Simulation summary

[r²SCAN+rVV10] monoclinic NbOI2 in C2, free-standing 2D crystal, 2 monolayers: electron affinity χ = 4.4 eV
[MACE-MPA-0 (machine-learned potential)] Li3Ga2AlO6 in C2/m, (100) surface, 8.6 Å film: surface energy = 1.5 J m⁻²
[PET-OMat-S (machine-learned potential)] tetragonal MnFePtCo in P4mm: volume per atom = 13 A^3/atom
[HSE06@PBE] ZrO2, slab cut parallel to the (100) plane, ~10 Å thick: calculated minimum direct band gap = 5.449 eV
[PBE+D3(BJ)] trigonal ZrSeTe in P3m1, free-standing 2D crystal, 3 monolayers (remark: doubtful): E_vac − EF = 4.9 eV
[PBE0] hexagonal Ga2SeS in P-6m2, substitutional Sb impurity at the Se site, on 1 of 8 sublattice sites (remark: doubtful): calculated largest Eg near the Fermi energy = 1.425 eV, total spin moment ms of the cell = 0.000 μ_B, highest spin moment of any atom = 0.000 μ_B
[r²SCAN] tetragonal AlIn2GaAs4 in P-42m, substitutional Fe impurity at the In site, on 1 of 8 sublattice sites: a = 5.839 Å, cell parameter along the c axis = 5.893 Å, average bond length at the dopant site (4 nearest neighbors) = 2.445 Å, per-atom volume change ΔV/V0 = -1.519 %
[LDA] rhombohedral KInS2(11-20) in R-3m, 3.9 Å thick: electron affinity χ = 2.9 eV